compound & symmetry & theory & energy of mixing from Mg2Pt3Si and Cd2Pt3Si in the R-3m structure [meV/atom] \\
\hline
Pt6CdMg3Si2 & No. 160 & DFT-r2SCAN & -3.615 \\